r2SCAN meta-GGA run on TiW2AlC2 in P6_3/mmc, no. 194 finished: density of states within about 0.4 eV of the Fermi energy = 0.416 states/eV per atom
GGA-PBEsol run on CV2 in P-3m1, no. 164 finished: density of states within about 0.4 eV of the Fermi energy = 0.629 states/eV per atom
HSE06 hybrid DFT run on Ta3VCr7Al in P3m1, no. 156, v_Cr^0 center (site 1 of 3), periodic cell with 36 atoms finished: density of states within about 0.4 eV of the Fermi energy = 0.524 states/eV per atom
r²SCAN+SOC run on L12 PdCu3, Ir_Pd center, site fraction 1/8 finished: density of states within about 0.4 eV of the Fermi energy = 0.427 states/eV per atom
r²SCAN+SOC run on Zr4Ni7Ge6 in Im-3m, no. 229, Ga_Ge center, site fraction 1/12 finished: density of states within about 0.4 eV of the Fermi energy = 0.749 states/eV per atom
r²SCAN+rVV10 run on Fe2GaSi in P4/mmm, no. 123, As_Si center, site fraction 1/8 (remark: doubtful) finished: density of states within about 0.4 eV of the Fermi energy = 0.726 states/eV per atom, total magnetization of the cell = 0.000 Bohr magnetons, highest spin moment of any atom = 0.000 Bohr magnetons
r²SCAN+D3(BJ) run on TaW3S4Se4 in Cm, no. 8 finished: density of states within about 0.4 eV of the Fermi energy = 0.251 states/eV per atom
r2SCAN meta-GGA run on AuAgSb in F-43m, neutral Sb-on-Au antisite, 24-atom cell finished: density of states within about 0.4 eV of the Fermi energy = 0.337 states/eV per atom
GGA-PBEsol run on SrAu10Al2 in P-1, Pt substituting for Au (next to 2 Al, 7 Au and 1 Sr), 1 in 20 finished: density of states within about 0.4 eV of the Fermi energy = 0.270 states/eV per atom
HSE06 hybrid DFT run on TiCu3 in P6_3/mmc, no. 194, Mn_Cu center, site fraction 1/18 (remark: doubtful: this method may have relaxed the cell to another structure than the given one) finished: density of states within about 0.4 eV of the Fermi energy = 0.502 states/eV per atom
HSE06 hybrid DFT run on ScAu8Ga2 in P-1, no. 2 finished: density of states within about 0.4 eV of the Fermi energy = 0.235 states/eV per atom
r2SCAN meta-GGA run on Y4PtGa3 in P1, no. 1, V_Ga^0 center (site 1 of 3), periodic cell with 32 atoms finished: density of states within about 0.4 eV of the Fermi energy = 0.709 states/eV per atom